r2SCAN run on Sr3AlO4F in I4/mcm finished: cell volume per atom = 14.1 Å3/atom